First-principles data

- C₅H₆O₃ [P2₁/c, monoclinic]: r2SCAN+rVV10 shifted to the HSE06 gap RI at 589 nm (vibration direction 44° from a) 1.53, real part of the refractive index for E ∥ b at 589 nm 1.64, index of refraction at 589 nm for light polarized 26° from the c-axis 1.67
- CsGeAsCl₆ [P312, trigonal]: r2SCAN+rVV10 shifted to the HSE06 gap ordinary index n_o at 589 nm (E ⊥ c) 2.04, refractive index for 589 nm light polarised parallel to the c-axis 2.00
- KBiSn2F8 [P2/m]: r2SCAN shifted to the HSE06 gap+SOC index of refraction for a-polarized light (589 nm) 1.85, real part of the refractive index for E ∥ b at 589 nm 1.85, refractive index along c* at a wavelength of 589 nm 1.97
- SrMg₁₄MnO₁₆ [Pmmm, orthorhombic]: r2SCAN+U shifted to the HSE06 gap index of refraction for a-polarized light (589 nm) 1.78, real part of the refractive index for E ∥ b at 589 nm 1.76, refractive index for 589 nm light polarised parallel to the c-axis 1.76
- FrCaBiCl₆ [P312, trigonal]: r2SCAN shifted to the HSE06 gap+SOC ordinary index n_o at 589 nm (E ⊥ c) 1.82, refractive index for 589 nm light polarised parallel to the c-axis 1.81
- Li₃CeY₂Te₆ [C2/m, monoclinic]: r2SCAN+rVV10 shifted to the HSE06 gap refractive index along c* at a wavelength of 589 nm 2.60, index of refraction for a-polarized light (589 nm) 2.72, real part of the refractive index for E ∥ b at 589 nm 2.72
- Ce2MgN2Se2 [C2/m]: r2SCAN shifted to the HSE06 gap RI at 589 nm (almost normal to the bc plane) 3.80, index of refraction at 589 nm for light polarized 5° from the c-axis 4.03, real part of the refractive index for E ∥ b at 589 nm 4.10
- monoclinic copper(II) niobate: r2SCAN shifted to the HSE06 gap index of refraction at 589 nm for light polarized 18° from the c-axis 2.14, real part of the refractive index for E ∥ b at 589 nm 2.25, RI at 589 nm (vibration direction 20° from a) 2.30
- C₁₄H₉F₅N₂O₂ [P2₁, monoclinic]: r2SCAN+rVV10 shifted to the HSE06 gap RI at 589 nm (almost normal to the bc plane) 1.62, real part of the refractive index for E ∥ b at 589 nm 1.81, index of refraction at 589 nm for light polarized 9° from the c-axis 1.90
- K₃NaCo₂Cl₈ [P3̄m1, trigonal]: r2SCAN+U+rVV10 shifted to the HSE06 gap ordinary index n_o at 589 nm (E ⊥ c) 1.63, refractive index for 589 nm light polarised parallel to the c-axis 1.66
- Ba₂NiMnClF₇ [P2₁/m, monoclinic]: r2SCAN+U shifted to the HSE06 gap RI at 589 nm (almost normal to the bc plane) 1.59, real part of the refractive index for E ∥ b at 589 nm 1.61, index of refraction at 589 nm for light polarized 5° from the c-axis 1.65
- RbFePdF₆ [P312, trigonal]: r2SCAN+U shifted to the HSE06 gap ordinary index n_o at 589 nm (E ⊥ c) 1.54, refractive index for 589 nm light polarised parallel to the c-axis 1.48